At the WC level, La3MnBr3 (Pm-3m) (remark: not the ground state) shows a density of states within about 0.2 eV of the Fermi level of 1.108 states/eV per atom, a spin polarisation near the Fermi level of -4.10 % and a largest spin moment on one atom of 2.756 μB. According to rev-vdW-DF2, TaWSSe3 (P3m1) (remark: doubtful: it includes the strain energy of another functional's geometry) has an energy of formation of -0.7 eV per atom.